compound; space group; theory; N_4d(EF) of Ag in states/(eV·Ag atom); N_4s(EF) of Ga in states/(eV·Ga atom); N_4p(EF) of Ga in states/(eV·Ga atom)
Mg₄Ag₂Ga; R3̄m, no. 166; r2SCAN; 0.026; 0.10; 0.47